Computed values

Calculations on an ultrathin sheet of ordered W0.5Mo0.5STe (Cm) (layer count 2) with PBE+D3(BJ) yield an avg. NN distance rNN of 2.512 Å, a geometric thickness (center to center of the outermost atoms) of 9.908 Å and a mean interlayer d-spacing of 6.508 Å. Calculations on the (10-10) surface of CdZnS2 (P63mc) (3.5 Å film) with PW91 yield an EA of 3.73 eV. Calculations on InGa2As2Sb (P3m1) with PET-OMAD-S (machine-learned potential) yield a bulk elastic modulus of 54 GPa. Calculations on the (10-10) surface plane of Ge1 Hf1 Mn1 (P-62m) (thickness t = 11.3 Å) with DFT-PBEsol yield an avg. NN distance rNN of 2.544 Å, a film thickness (nucleus to nucleus) of 9.892 Å and a shortest interatomic distance of 2.400 Å.